Relaxed structures from a DFT study of an O vacancy near the interface of amorphous La2O3 on amorphous SiO2

They can include metastable forms and reference structures, such as a clean host or a free molecule. Learned potentials proposed many of the starting structures, and made any amorphous part.

A periodic cell (La36O123Si35, charge +1, net moment 1 μB), relaxed in HSE06:
194
Lattice="11 0 0 0 11 0 0 0 26.0342" pbc="T T T"
Si 1.357 3.803 0.011
La 4.856 10.259 0.131
O 5.618 7.919 0.236
La 1.246 0.766 0.427
O 1.003 7.987 0.429
O 7.327 10.807 0.703
La 8.644 2.96 0.845
O 2.672 3.222 0.825
O 9.921 0.284 0.926
O 0.078 3.314 0.877
La 10.399 6.188 0.955
O 2.964 10.499 1.133
La 2.912 6.791 1.361
O 6.223 3.094 1.597
La 7.295 8.474 2.307
O 8.604 4.791 2.406
O 5.312 10.199 2.413
O 9.596 7.886 2.466
O 1.077 5.786 2.657
O 1.204 0.844 2.894
O 8.71 1.931 2.904
O 4.138 5.447 2.892
La 2.359 3.599 3.224
La 6.353 4.756 3.208
La 6.508 1.012 3.286
La 10.03 0.018 3.416
O 2.788 8.151 3.39
La 3.079 10.605 3.45
O 4.139 2.001 3.655
O 7.897 9.995 3.875
O 6.438 7.287 4.099
La 0.313 7.499 4.067
La 9.523 3.71 4.45
O 0.732 3.264 4.921
La 4.025 6.903 4.892
O 6.809 3.165 4.973
O 0.305 9.706 5.18
O 9.526 1.33 5.402
O 3.364 4.527 5.435
O 6.047 0.345 5.646
O 10.189 5.812 5.558
La 4.543 2.554 5.808
La 7.224 8.994 5.9
O 3.003 0.55 5.96
O 1.892 7.17 5.965
La 0.744 1.213 6.274
La 1.326 4.976 6.62
O 5.104 8.344 6.732
La 7.817 1.695 6.766
La 0.675 8.595 7.286
O 9.268 3.547 7.387
O 8.984 8.389 7.436
La 4.397 10.449 7.381
La 9.021 5.912 7.718
O 1.4 2.896 7.865
O 10.624 0.532 8.236
O 4.867 1.845 8.204
O 7.17 10.836 8.186
O 0.185 6.468 8.255
O 2.607 9.181 8.44
O 2.874 5.524 8.845
La 4.359 7.227 9.043
La 9.197 10.095 9.225
La 10.355 2.8 9.331
La 3.149 3.223 9.306
La 6.025 0.933 9.941
O 9.312 5.124 10.015
O 4.922 9.786 10.026
O 8.61 1.407 10.22
La 0.942 6.154 10.395
O 0.095 8.898 10.492
O 1.153 3.766 10.643
La 2.382 9.897 10.655
O 2.869 1.307 10.811
O 5.939 6.798 10.915
O 3.007 7.488 11.063
O 6.491 2.829 11.47
O 8.368 9.873 11.471
O 4.029 3.993 11.594
La 7.937 5.386 11.789
La 6.303 8.89 11.769
O 5.918 0.232 12.446
La 8.383 1.261 12.425
Si 5.348 3.469 12.399
La 2.049 2.692 12.473
O 10.738 6.469 12.627
La 4.086 6.26 12.739
La 10.191 8.848 12.659
O 10.987 1.622 12.756
O 1.521 9.724 12.953
O 8.809 3.58 13.144
O 5.925 4.774 13.131
O 1.916 5.12 13.239
O 8.072 7.53 13.274
O 4.705 2.347 13.457
Si 5.067 0.771 13.7
Si 0.578 5.796 13.839
O 5.597 7.792 13.849
O 3.639 0.026 13.9
O 9.728 10.797 14.008
Si 10.769 0.993 14.246
Si 2.21 10.312 14.267
Si 7.066 7.76 14.543
Si 9.432 3.687 14.628
O 10.669 4.738 14.672
O 1.23 0.507 14.858
O 0.994 7.009 14.896
O 6.069 0.624 14.965
O 10.019 2.215 15.079
O 7.312 9.262 15.165
O 2.546 9.085 15.285
O 3.524 6.494 15.425
O 8.234 4.181 15.62
O 7.356 6.694 15.734
Si 2.264 7.554 15.733
Si 6.709 10.52 15.977
O 5.621 4.851 16.189
Si 7.221 5.206 16.364
Si 4.211 5.516 16.596
O 7.872 0.253 16.82
O 3.091 4.397 16.943
O 5.498 10.053 16.934
O 2.115 7.558 17.341
O 1.009 2.889 17.719
O 7.617 5.144 17.949
O 4.444 6.49 17.863
Si 8.346 1.122 18.089
O 9.951 1.326 18.085
O 7.621 2.568 18.144
Si 2.408 3.561 18.155
Si 3.313 7.502 18.451
Si 5.229 9.876 18.513
O 3.461 2.41 18.559
Si 10.796 2.545 18.743
O 3.944 8.943 18.707
O 9.799 3.822 18.877
Si 8.176 3.919 18.864
O 6.576 9.21 19.144
O 4.894 0.297 19.205
O 1.989 4.505 19.407
O 7.954 0.4 19.467
Si 3.8 1.352 19.733
O 2.778 6.93 19.831
Si 7.627 9.975 20.114
O 2.466 0.564 20.201
O 0.381 2.142 20.207
O 7.689 3.984 20.404
O 9.034 9.223 20.375
Si 2.497 5.52 20.554
O 4.403 2.213 20.964
Si 1.146 0.983 21.057
O 3.845 4.853 21.133
O 0.112 10.761 21.199
O 0.276 8.161 21.313
Si 10.268 9.411 21.429
O 6.792 10.229 21.464
O 1.468 5.887 21.755
Si 4.42 3.548 21.872
Si 7.494 3.753 21.99
O 5.916 3.865 22.335
Si 1.305 7.417 22.314
O 2.805 8.079 22.276
O 1.694 1.499 22.492
O 7.987 2.284 22.522
O 8.242 4.909 22.82
O 9.58 9.448 22.885
Si 6.272 10.067 22.948
O 4.724 9.646 23.14
O 3.553 3.282 23.219
Si 3.839 8.319 23.471
O 6.365 0.49 23.712
O 7.147 8.953 23.715
Si 2.492 2.135 23.754
O 4.859 7.116 23.767
O 0.833 7.619 23.841
Si 7.543 1.611 23.942
O 8.998 7.095 24.005
Si 8.725 8.669 23.99
Si 8.325 5.633 24.263
O 1.345 2.897 24.647
O 8.764 0.83 24.697
O 3.358 1.265 24.792
O 6.979 2.705 24.948
O 6.857 5.901 24.902
O 3.042 8.584 24.878
O 0.899 10.152 24.857
Si 1.335 8.654 25.043
Si 5.484 6.683 25.222
O 9.17 4.877 25.373
O 9.026 9.246 25.469
La 4.864 3.316 25.811
O 1.438 5.375 25.889
O 4.516 5.585 25.894
Si 8.755 10.78 25.989

A periodic cell (La36O123Si35), relaxed in HSE06:
194
Lattice="11 0 0 0 11 0 0 0 26.0342" pbc="T T T"
O 5.606 7.918 0.233
La 4.841 10.245 0.176
La 1.22 0.77 0.435
O 0.986 7.974 0.431
O 7.296 10.825 0.689
O 2.641 3.2 0.81
O 9.888 0.289 0.945
La 8.623 2.945 0.871
O 0.053 3.291 0.853
La 10.366 6.17 0.975
O 2.934 10.506 1.147
La 2.886 6.748 1.369
O 6.199 3.029 1.575
La 7.28 8.441 2.345
O 8.594 4.767 2.396
O 5.286 10.191 2.439
O 9.571 7.854 2.466
O 1.027 5.769 2.648
O 1.187 0.889 2.877
O 4.031 5.349 2.878
O 8.696 1.943 2.96
La 2.308 3.566 3.228
La 6.297 4.743 3.188
La 6.481 1.006 3.31
O 2.787 8.124 3.361
La 10.014 0.052 3.455
La 3.017 10.59 3.468
O 4.109 1.974 3.667
O 6.331 7.065 3.866
O 7.888 9.997 3.899
La 0.309 7.498 4.075
La 9.491 3.76 4.495
O 0.68 3.271 4.934
La 4.024 6.886 4.878
O 6.776 3.207 5.002
O 0.378 9.748 5.073
O 9.455 1.288 5.533
O 3.336 4.505 5.46
O 10.176 5.84 5.559
O 6.041 0.422 5.654
La 4.502 2.538 5.814
O 1.9 7.147 5.922
O 2.971 0.529 5.97
La 7.3 9.257 6.055
La 0.724 1.189 6.325
La 1.307 4.992 6.639
O 5.163 8.402 6.63
La 7.742 1.848 6.826
La 0.687 8.67 7.272
O 9.291 3.609 7.387
O 9.106 8.452 7.359
La 4.356 10.411 7.392
La 9.029 6.012 7.763
O 1.349 2.879 7.908
O 7.251 10.801 8.086
O 4.879 1.803 8.214
O 0.041 10.959 8.188
O 0.182 6.504 8.272
O 2.7 9.046 8.458
O 2.861 5.501 8.835
La 4.338 7.209 9.065
La 3.142 3.212 9.319
La 9.256 10.026 9.27
La 10.346 2.956 9.401
La 6.063 0.891 9.921
O 9.377 5.001 10.021
O 4.996 9.78 9.972
O 8.689 1.408 10.096
La 0.956 6.212 10.415
O 0.14 8.872 10.561
La 2.327 9.895 10.63
O 1.191 3.789 10.679
O 2.858 1.299 10.815
O 5.751 6.744 11.012
O 2.951 7.484 11.057
O 6.516 2.781 11.44
O 4.058 3.967 11.586
O 8.452 10.039 11.559
La 6.417 8.845 11.675
La 7.962 5.463 11.754
O 5.921 0.184 12.406
La 8.433 1.273 12.374
Si 5.391 3.451 12.375
La 2.084 2.688 12.491
O 10.757 6.458 12.641
La 4.125 6.265 12.718
La 10.19 8.845 12.693
O 10.995 1.631 12.751
O 1.543 9.743 12.957
O 8.853 3.634 13.122
O 5.978 4.749 13.108
O 1.931 5.097 13.284
O 8.101 7.542 13.307
O 4.752 2.328 13.435
Si 5.101 0.746 13.663
O 5.622 7.834 13.821
O 3.663 0.041 13.92
Si 0.596 5.794 13.856
O 9.743 10.819 14.048
Si 10.782 1.016 14.25
Si 2.23 10.334 14.266
Si 7.067 7.776 14.547
Si 9.443 3.717 14.616
O 10.669 4.777 14.721
O 1.255 0.542 14.851
O 6.119 0.612 14.923
O 1.014 7.03 14.893
O 10.041 2.25 15.074
O 7.34 9.249 15.219
O 2.551 9.114 15.303
O 3.545 6.522 15.435
O 8.227 4.179 15.611
O 7.327 6.691 15.734
Si 2.279 7.577 15.73
Si 6.724 10.53 15.969
O 5.61 4.838 16.191
Si 7.212 5.201 16.35
Si 4.211 5.524 16.593
O 7.87 0.264 16.835
O 3.079 4.412 16.936
O 5.488 10.097 16.918
O 2.123 7.566 17.342
O 1.001 2.904 17.723
O 7.609 5.147 17.941
O 4.448 6.482 17.874
Si 8.342 1.131 18.1
O 9.947 1.338 18.094
Si 2.403 3.576 18.148
O 7.613 2.574 18.155
Si 3.321 7.507 18.448
O 3.453 2.421 18.547
Si 5.23 9.894 18.492
Si 10.789 2.56 18.746
O 3.956 8.948 18.693
O 9.791 3.835 18.881
Si 8.167 3.93 18.863
O 6.583 9.23 19.113
O 4.887 0.307 19.202
O 1.992 4.519 19.404
O 7.958 0.413 19.485
Si 3.789 1.361 19.721
O 2.785 6.945 19.834
Si 7.621 9.979 20.109
O 2.452 0.571 20.181
O 0.373 2.154 20.21
O 7.681 3.999 20.404
O 9.027 9.222 20.372
Si 2.501 5.533 20.551
Si 1.137 0.985 21.048
O 4.387 2.221 20.953
O 3.846 4.863 21.131
O 0.1 10.764 21.184
O 0.272 8.166 21.311
Si 10.259 9.413 21.428
O 6.77 10.204 21.452
O 1.467 5.896 21.75
Si 4.411 3.551 21.869
Si 7.489 3.76 21.99
O 5.909 3.859 22.33
Si 1.301 7.424 22.316
O 2.798 8.09 22.279
O 1.69 1.487 22.482
O 7.993 2.294 22.518
O 8.231 4.924 22.811
O 9.573 9.448 22.883
Si 6.266 10.063 22.947
O 4.719 9.644 23.146
O 3.535 3.282 23.206
Si 3.827 8.324 23.482
O 6.37 0.495 23.686
Si 2.48 2.131 23.748
O 7.143 8.947 23.706
O 4.833 7.109 23.774
O 0.825 7.619 23.839
Si 7.541 1.618 23.938
O 9.001 7.097 24.013
Si 8.72 8.67 23.994
Si 8.319 5.634 24.264
O 1.325 2.891 24.625
O 8.757 0.834 24.697
O 3.348 1.263 24.782
O 6.966 2.714 24.932
O 6.852 5.918 24.889
O 3.025 8.59 24.883
O 0.875 10.145 24.862
Si 1.319 8.65 25.053
Si 5.473 6.678 25.227
O 9.152 4.861 25.367
O 9.009 9.256 25.47
La 4.843 3.286 25.822
O 1.415 5.362 25.874
O 4.525 5.566 25.903
Si 1.333 3.791 26.03
Si 8.73 10.786 25.996

A periodic cell (La36O123Si35, charge -1, net moment 1 μB), relaxed in HSE06:
194
Lattice="11 0 0 0 11 0 0 0 26.0342" pbc="T T T"
O 5.598 7.921 0.222
La 4.854 10.251 0.2
O 0.989 7.985 0.427
La 1.227 0.772 0.457
O 7.305 10.799 0.675
O 2.633 3.187 0.809
O 0.044 3.288 0.837
O 9.899 0.274 0.933
La 8.617 2.95 0.872
La 10.368 6.174 0.989
O 2.943 10.509 1.155
La 2.891 6.762 1.382
O 6.201 3.044 1.57
O 8.593 4.775 2.385
La 7.276 8.452 2.372
O 5.297 10.2 2.449
O 9.577 7.868 2.464
O 1.032 5.789 2.642
O 4.042 5.345 2.844
O 1.187 0.868 2.882
O 8.695 1.93 2.919
La 6.304 4.742 3.21
La 2.354 3.579 3.25
La 6.497 1.018 3.366
O 2.793 8.131 3.369
La 10.008 0.031 3.456
La 3.026 10.592 3.494
O 4.142 2.013 3.691
O 6.314 7.058 3.848
O 7.886 9.975 3.946
La 0.301 7.498 4.09
La 9.495 3.749 4.499
O 0.698 3.275 4.926
La 4.036 6.893 4.899
O 6.827 3.179 4.978
O 0.369 9.749 5.09
O 9.472 1.326 5.45
O 3.335 4.518 5.423
O 10.195 5.844 5.536
O 6.057 0.459 5.674
O 2.966 0.534 5.924
La 4.546 2.57 5.862
O 1.892 7.169 5.946
La 7.292 9.208 6.123
La 0.727 1.238 6.293
La 1.311 4.987 6.642
O 5.093 8.422 6.573
La 7.806 1.812 6.848
O 9.402 3.587 7.336
La 0.677 8.633 7.277
O 9.177 8.505 7.355
La 4.312 10.421 7.378
La 9.031 5.953 7.787
O 1.475 2.898 7.856
O 7.227 10.773 8.096
O 4.804 1.714 8.221
O 10.734 0.472 8.251
O 0.201 6.525 8.268
O 2.614 9.166 8.454
O 2.853 5.517 8.842
La 4.387 7.172 9.066
La 10.409 2.803 9.339
La 3.209 3.234 9.325
La 9.247 10.071 9.274
La 6.03 0.884 9.931
O 9.431 4.958 9.992
O 4.984 9.728 9.98
O 8.592 1.442 10.122
La 0.948 6.139 10.399
O 0.147 9.007 10.507
O 1.215 3.743 10.656
La 2.396 9.866 10.679
O 2.924 1.286 10.846
O 5.721 6.718 11.034
O 2.938 7.459 11.063
O 6.481 2.773 11.482
O 8.429 10.06 11.547
O 4.038 3.97 11.629
La 7.91 5.414 11.629
La 6.434 8.818 11.664
O 5.892 0.164 12.411
La 8.398 1.293 12.372
Si 5.367 3.449 12.421
La 2.085 2.663 12.483
O 10.819 6.492 12.639
La 10.175 8.848 12.637
O 10.984 1.607 12.728
La 4.109 6.264 12.731
O 1.531 9.707 12.986
O 8.835 3.647 13.104
O 5.956 4.746 13.149
O 1.931 5.065 13.322
O 8.104 7.533 13.301
O 4.731 2.313 13.472
Si 5.081 0.728 13.67
O 5.622 7.834 13.83
O 3.644 0.022 13.936
Si 0.604 5.796 13.866
O 9.728 10.806 14.048
Si 10.763 1.006 14.229
Si 2.209 10.323 14.285
Si 7.074 7.761 14.536
Si 9.428 3.724 14.592
O 10.639 4.797 14.713
O 1.235 0.54 14.851
O 6.105 0.587 14.928
O 1.022 7.007 14.935
O 10.032 2.255 15.045
O 7.349 9.228 15.233
O 2.533 9.12 15.345
O 3.557 6.536 15.463
O 8.218 4.158 15.612
O 7.327 6.679 15.732
Si 2.278 7.577 15.757
Si 6.717 10.505 15.966
O 5.609 4.829 16.214
Si 7.214 5.191 16.344
Si 4.217 5.529 16.61
O 7.851 0.25 16.844
O 5.479 10.066 16.916
O 3.077 4.425 16.955
O 2.13 7.565 17.372
O 1.006 2.897 17.722
O 7.618 5.143 17.938
O 4.458 6.48 17.899
Si 8.34 1.126 18.092
O 9.946 1.332 18.078
O 7.614 2.569 18.152
Si 2.401 3.58 18.156
Si 3.329 7.502 18.47
Si 5.235 9.886 18.492
O 3.457 2.43 18.559
Si 10.79 2.549 18.738
O 3.967 8.94 18.733
O 9.794 3.824 18.88
Si 8.17 3.925 18.857
O 6.594 9.233 19.11
O 4.895 0.309 19.186
O 1.973 4.514 19.416
O 7.972 0.417 19.488
Si 3.799 1.359 19.72
O 2.785 6.935 19.851
Si 7.631 9.982 20.105
O 2.464 0.568 20.178
O 0.373 2.137 20.201
O 7.685 3.992 20.398
O 9.036 9.219 20.357
Si 2.496 5.523 20.562
Si 1.146 0.978 21.045
O 4.405 2.208 20.954
O 3.845 4.845 21.123
O 0.118 10.748 21.172
O 0.266 8.149 21.308
Si 10.264 9.405 21.419
O 6.781 10.208 21.447
O 1.47 5.889 21.766
Si 4.417 3.541 21.869
Si 7.493 3.756 21.987
O 5.912 3.862 22.322
Si 1.3 7.422 22.322
O 2.792 8.096 22.274
O 1.693 1.485 22.477
O 7.994 2.29 22.514
O 8.236 4.919 22.803
O 9.569 9.46 22.866
Si 6.264 10.07 22.94
O 4.715 9.652 23.115
O 3.536 3.274 23.199
Si 3.826 8.337 23.474
O 6.363 0.501 23.676
O 7.142 8.957 23.7
Si 2.481 2.127 23.751
O 4.835 7.123 23.758
O 0.822 7.629 23.84
Si 7.537 1.617 23.938
O 8.997 7.102 23.963
Si 8.72 8.674 23.978
Si 8.319 5.644 24.252
O 1.328 2.897 24.617
O 8.753 0.828 24.689
O 3.349 1.258 24.779
O 6.96 2.716 24.924
O 6.852 5.934 24.87
O 3.026 8.604 24.873
O 0.88 10.158 24.855
Si 1.321 8.663 25.054
Si 5.468 6.685 25.214
O 9.155 4.883 25.358
O 9.027 9.248 25.45
La 4.839 3.294 25.848
O 1.418 5.362 25.876
O 4.515 5.571 25.874
Si 1.33 3.792 26.03
Si 8.74 10.775 25.988

A periodic cell (La36O123Si35, charge -2), relaxed in HSE06:
194
Lattice="11 0 0 0 11 0 0 0 26.0342" pbc="T T T"
O 5.607 7.934 0.202
La 4.839 10.26 0.216
O 1.004 7.986 0.425
La 1.22 0.779 0.466
O 7.294 10.816 0.657
O 2.629 3.181 0.802
O 0.042 3.292 0.821
O 9.888 0.287 0.935
La 8.621 2.964 0.899
La 10.375 6.175 1.002
O 2.918 10.494 1.155
La 2.901 6.753 1.407
O 6.207 3.048 1.588
La 7.29 8.463 2.347
O 8.594 4.786 2.38
O 9.578 7.862 2.448
O 5.281 10.215 2.44
O 1.041 5.788 2.63
O 4.052 5.317 2.84
O 1.192 0.898 2.866
O 8.711 1.95 2.944
La 6.314 4.762 3.237
La 2.331 3.553 3.268
La 6.488 1.035 3.377
O 2.813 8.118 3.367
La 10.015 0.061 3.48
La 3.01 10.588 3.508
O 4.115 1.987 3.697
O 6.312 7.073 3.793
O 7.891 10.006 3.904
La 0.317 7.499 4.101
La 9.487 3.762 4.548
O 6.801 3.126 4.948
O 0.663 3.263 4.923
La 4.038 6.867 4.928
O 0.403 9.756 5.025
O 3.277 4.47 5.403
O 9.444 1.292 5.528
O 10.205 5.849 5.511
O 6.037 0.444 5.667
O 2.946 0.501 5.928
La 4.525 2.566 5.877
O 1.907 7.141 5.923
La 7.29 9.274 6.086
La 0.725 1.2 6.335
O 5.129 8.419 6.532
La 1.275 4.991 6.654
La 7.745 1.875 6.868
O 9.408 3.61 7.329
O 9.138 8.47 7.289
La 0.671 8.68 7.287
La 4.303 10.384 7.387
La 8.985 6.024 7.815
O 1.414 2.872 7.894
O 7.249 10.807 8.08
O 0.021 10.958 8.147
O 4.752 1.669 8.217
O 0.16 6.537 8.254
O 2.688 9.021 8.462
O 2.787 5.51 8.841
La 4.352 7.137 9.065
La 3.186 3.241 9.329
La 9.221 9.987 9.27
La 10.381 2.923 9.382
La 6.025 0.894 9.92
O 9.442 4.936 10.002
O 4.997 9.767 9.958
O 8.67 1.441 10.059
La 0.908 6.21 10.398
O 0.176 8.942 10.526
La 2.364 9.86 10.648
O 1.207 3.776 10.688
O 2.893 1.292 10.848
O 5.677 6.701 11.039
O 2.925 7.455 11.069
O 6.491 2.769 11.483
O 4.043 3.962 11.624
La 7.891 5.465 11.615
La 6.442 8.804 11.613
O 8.434 10.113 11.557
La 8.42 1.304 12.333
O 5.899 0.173 12.4
Si 5.375 3.45 12.418
La 2.082 2.669 12.487
La 10.138 8.827 12.619
O 10.979 1.611 12.733
La 4.101 6.267 12.729
O 10.836 6.484 12.67
O 1.533 9.706 12.973
O 8.849 3.662 13.105
O 5.952 4.746 13.155
O 8.097 7.523 13.318
O 1.945 5.049 13.385
O 4.737 2.315 13.472
Si 5.083 0.727 13.654
O 5.612 7.828 13.837
O 3.641 0.031 13.932
Si 0.613 5.789 13.897
O 9.712 10.813 14.053
Si 10.754 1.004 14.23
Si 2.207 10.324 14.268
Si 7.06 7.759 14.538
Si 9.43 3.727 14.592
O 10.636 4.802 14.749
O 1.229 0.534 14.847
O 6.091 0.58 14.928
O 1.023 7.004 14.969
O 10.037 2.259 15.055
O 7.342 9.219 15.248
O 2.534 9.127 15.34
O 3.565 6.55 15.481
O 8.213 4.153 15.617
O 7.316 6.679 15.744
Si 2.284 7.59 15.764
Si 6.712 10.505 15.96
O 5.608 4.823 16.23
Si 7.214 5.19 16.344
Si 4.222 5.537 16.617
O 7.848 0.256 16.837
O 5.482 10.072 16.929
O 3.077 4.437 16.967
O 2.141 7.589 17.383
O 1.018 2.892 17.728
O 7.624 5.146 17.941
O 4.465 6.483 17.913
Si 8.345 1.129 18.08
O 9.952 1.334 18.069
O 7.619 2.571 18.152
Si 2.407 3.584 18.162
Si 3.337 7.508 18.479
Si 5.244 9.89 18.503
O 3.47 2.439 18.564
Si 10.795 2.546 18.734
O 3.98 8.943 18.756
O 9.802 3.823 18.878
Si 8.177 3.927 18.855
O 6.602 9.236 19.123
O 4.905 0.314 19.197
O 1.972 4.51 19.425
O 7.985 0.42 19.479
Si 3.81 1.366 19.724
O 2.784 6.934 19.854
Si 7.643 9.992 20.107
O 2.471 0.575 20.174
O 0.372 2.132 20.2
O 7.696 3.994 20.398
O 9.046 9.225 20.357
Si 2.496 5.524 20.568
Si 1.154 0.981 21.046
O 4.414 2.214 20.96
O 3.845 4.848 21.128
O 0.133 10.746 21.174
O 0.266 8.147 21.309
Si 10.271 9.408 21.423
O 6.804 10.236 21.45
O 1.47 5.89 21.77
Si 4.423 3.547 21.876
Si 7.5 3.764 21.987
O 5.92 3.88 22.314
Si 1.302 7.425 22.325
O 2.791 8.102 22.265
O 1.706 1.491 22.472
O 7.991 2.298 22.518
O 8.25 4.927 22.797
O 9.574 9.47 22.867
Si 6.267 10.085 22.936
O 4.72 9.657 23.079
O 3.547 3.274 23.204
Si 3.828 8.35 23.462
O 6.355 0.515 23.674
O 4.832 7.133 23.746
O 7.144 8.97 23.692
Si 2.489 2.127 23.756
O 0.828 7.634 23.841
Si 7.532 1.629 23.945
O 8.998 7.114 23.952
Si 8.721 8.685 23.978
Si 8.325 5.654 24.248
O 1.331 2.9 24.608
O 8.751 0.832 24.679
O 3.352 1.252 24.779
O 6.85 5.947 24.845
O 6.954 2.727 24.929
O 3.032 8.627 24.856
O 0.871 10.161 24.852
Si 1.328 8.672 25.057
Si 5.469 6.695 25.202
O 9.154 4.895 25.355
O 9.022 9.259 25.45
La 4.84 3.304 25.889
O 1.425 5.362 25.863
O 4.522 5.58 25.865
Si 1.332 3.796 26.023
Si 8.734 10.789 25.987

A periodic cell (La36O123Si35, charge -2, net moment 2 μB), relaxed in HSE06:
194
Lattice="11 0 0 0 11 0 0 0 26.0342" pbc="T T T"
O 5.584 7.931 0.197
La 4.824 10.255 0.221
O 0.983 7.979 0.417
La 1.2 0.776 0.468
O 7.28 10.799 0.657
O 2.608 3.176 0.799
O 0.02 3.278 0.811
O 9.871 0.278 0.941
La 8.6 2.947 0.895
La 10.35 6.169 0.995
O 2.902 10.499 1.158
La 2.879 6.74 1.391
O 6.188 3.031 1.579
O 8.584 4.773 2.376
O 9.558 7.859 2.443
La 7.269 8.467 2.367
O 5.267 10.21 2.448
O 1.012 5.779 2.622
O 4.02 5.296 2.822
O 1.17 0.898 2.869
O 8.684 1.94 2.944
La 6.286 4.745 3.224
La 2.328 3.549 3.264
O 2.785 8.113 3.345
La 6.467 1.021 3.398
La 9.993 0.053 3.489
La 2.98 10.58 3.509
O 4.112 1.992 3.708
O 6.265 7.042 3.746
O 7.87 9.987 3.953
La 0.303 7.501 4.082
La 9.479 3.77 4.523
O 6.795 3.129 4.95
O 0.657 3.289 4.921
La 4.028 6.876 4.908
O 0.398 9.751 5.009
O 3.28 4.477 5.409
O 9.459 1.309 5.517
O 10.166 5.867 5.522
O 6.012 0.458 5.694
O 2.906 0.509 5.911
La 4.52 2.576 5.888
O 1.892 7.143 5.899
La 7.276 9.281 6.168
La 0.711 1.238 6.342
O 5.068 8.456 6.488
La 1.268 5.003 6.647
La 7.745 1.907 6.855
O 9.428 3.615 7.321
O 9.19 8.516 7.344
La 0.679 8.681 7.265
La 4.248 10.402 7.37
La 8.974 6.035 7.767
O 1.407 2.903 7.902
O 7.291 10.87 8.1
O 4.683 1.646 8.22
O 0.176 6.54 8.243
O 0.061 10.982 8.176
O 2.679 9.004 8.473
O 2.829 5.535 8.833
La 4.404 7.168 9.026
La 3.188 3.262 9.331
La 9.281 10.041 9.274
La 10.38 2.987 9.392
La 6.011 0.911 9.902
O 9.412 5.022 9.986
O 4.952 9.812 9.969
O 8.775 1.425 10.114
La 0.96 6.265 10.374
O 0.196 8.881 10.549
La 2.397 9.875 10.648
O 1.217 3.815 10.694
O 2.891 1.306 10.86
O 5.795 6.694 11.035
O 3 7.474 11.076
O 6.521 2.728 11.512
O 8.47 10.054 11.549
O 4.082 3.96 11.621
La 6.478 8.813 11.588
La 7.936 5.465 11.67
La 8.444 1.279 12.345
O 5.912 0.142 12.408
Si 5.402 3.433 12.423
La 2.095 2.685 12.488
La 4.149 6.261 12.712
O 10.856 6.464 12.662
La 10.184 8.813 12.659
O 0.008 1.617 12.764
O 1.556 9.712 12.979
O 8.871 3.643 13.116
O 5.987 4.729 13.16
O 8.128 7.528 13.349
O 1.989 5.06 13.386
O 4.745 2.304 13.47
Si 5.102 0.719 13.658
O 5.628 7.844 13.818
Si 0.643 5.778 13.889
O 3.666 0.02 13.951
O 9.742 10.804 14.063
Si 10.778 1 14.253
Si 2.228 10.322 14.281
Si 7.067 7.771 14.543
Si 9.454 3.716 14.603
O 10.676 4.779 14.739
O 1.249 0.524 14.873
O 6.12 0.595 14.927
O 1.034 7.002 14.959
O 10.046 2.248 15.08
O 2.55 9.117 15.345
O 7.345 9.226 15.261
O 3.582 6.541 15.475
O 8.24 4.172 15.619
O 7.297 6.685 15.749
Si 2.299 7.578 15.759
Si 6.718 10.516 15.966
O 5.617 4.808 16.228
Si 7.22 5.192 16.343
Si 4.231 5.524 16.612
O 7.855 0.252 16.852
O 5.474 10.092 16.92
O 3.082 4.427 16.957
O 2.148 7.566 17.377
O 1.013 2.894 17.727
O 7.626 5.149 17.942
O 4.472 6.467 17.91
Si 8.345 1.131 18.094
O 9.951 1.333 18.087
O 7.621 2.575 18.148
Si 2.406 3.582 18.156
Si 3.346 7.496 18.473
Si 5.239 9.893 18.492
O 3.463 2.434 18.564
Si 10.795 2.551 18.741
O 3.983 8.935 18.737
O 9.802 3.827 18.882
Si 8.176 3.93 18.856
O 6.603 9.242 19.102
O 4.896 0.309 19.198
O 1.974 4.517 19.414
O 7.973 0.43 19.493
Si 3.799 1.36 19.724
O 2.796 6.934 19.854
Si 7.633 9.991 20.102
O 2.46 0.568 20.169
O 0.375 2.141 20.207
O 9.037 9.226 20.347
O 7.69 3.991 20.397
Si 2.495 5.524 20.564
Si 1.147 0.977 21.045
O 4.401 2.206 20.961
O 3.838 4.841 21.129
O 0.118 10.748 21.169
O 0.258 8.148 21.299
Si 10.261 9.408 21.415
O 6.783 10.212 21.442
O 1.464 5.893 21.76
Si 4.414 3.539 21.877
Si 7.493 3.759 21.986
O 5.912 3.868 22.311
Si 1.292 7.427 22.317
O 2.779 8.107 22.261
O 1.702 1.477 22.473
O 7.99 2.296 22.518
O 8.236 4.928 22.793
O 9.561 9.463 22.859
Si 6.257 10.075 22.933
O 4.708 9.655 23.087
O 3.536 3.268 23.204
Si 3.814 8.349 23.462
O 6.353 0.508 23.661
O 4.814 7.128 23.741
O 7.135 8.96 23.689
Si 2.48 2.12 23.756
O 0.814 7.633 23.832
Si 7.523 1.624 23.942
O 8.992 7.107 23.954
Si 8.712 8.678 23.974
Si 8.31 5.65 24.246
O 1.317 2.891 24.602
O 8.739 0.83 24.685
O 3.345 1.249 24.781
O 6.837 5.95 24.84
O 0.857 10.159 24.849
O 6.937 2.72 24.923
O 3.014 8.623 24.855
Si 1.311 8.668 25.052
Si 5.452 6.692 25.198
O 9.133 4.884 25.352
O 9.016 9.255 25.444
La 4.821 3.294 25.882
O 1.401 5.354 25.855
O 4.508 5.572 25.856
Si 1.311 3.787 26.018
Si 8.721 10.779 25.988
